With HSE06+D3(BJ), we obtain for a W(Ag) center in AgNCO (No. 11) (1/8 substitution) a calculated widest gap near the Fermi level of 1.709 eV, a calculated gap between filled and empty levels of 1.709 eV, a net spin moment of the cell of 5 μB and a largest spin moment on one atom of 2.253 μB.